Calculated properties

an O vacancy with added 2 H near the interface of SiO2 on Si(001) (model 2), 1.4 Å into the amorphous SiO2 from interface 1; DFT (r2SCAN) (remark: one site in one model; not checked against measurements); binding energy (positive if bound) relative to 2 separate atoms of interstitial H 5.3 Å into the amorphous SiO2 (Fermi level at the VBM of Si): 2.94 eV; binding energy (positive if bound) relative to 2 separate atoms of interstitial H 5.3 Å into the amorphous SiO2 (Fermi level at mid-gap of Si): 3.69 eV; binding energy (positive if bound) relative to 2 separate atoms of interstitial H 5.3 Å into the amorphous SiO2 (Fermi level at the CBM of Si): 3.68 eV